1. hexagonal La2O3 (P-3m1), Cr on La's site, charge -2, spin 5/2, about C1 symmetry, nucleus: La with 7 O at 2.35 to 2.95 Å, 3.37 Å from the atom with the most spin, mean of 2 alike: PBEsol on HSE06 geometries (remark: hardly checked against measurements for such a metal; this charge is never the stable one; the ground state is unsure; the isotropic part lacks core polarization) isotropic hyperfine constant a_iso of ¹³⁹La 2.93 MHz, lanthanum-139 axial hyperfine parameter b (with A∥ = a + 2b) 0.76 MHz